Simulation summary

crystal  symmetry  theory  computed band gap [eV]  expt.
monoclinic Ba$_{4}$Ga$_{2}$TiTeO$_{12}$  No. 12  DD-r2SCANH with spin-orbit coupling  3.5  -
CuAu-type In$_{0.5}$Ga$_{0.5}$As  -  DD-r2SCANH with spin-orbit coupling  0.6  In0.5Ga0.5As (alloy, F-43m): band gap 0.81 eV
rhombohedral LaAlF$_{6}$  No. 166  HSEsol  8.9  -
tetragonal La$_{2}$Ta$_{2}$O$_{7}$Cl$_{2}$  No. 84  HSE06  4.3  -
K4TiSiAs4  I222  HSE06  1.4  -
tetragonal Cd$_{10}$P$_{2}$O$_{4}$S$_{9}$F$_{4}$  No. 82  HSE06  2.3  -
MgInO(PO4)  Pnma  HSE06  5.3  -
orthorhombic BaCaSiO$_{4}$  No. 19  PBE0  7.5  -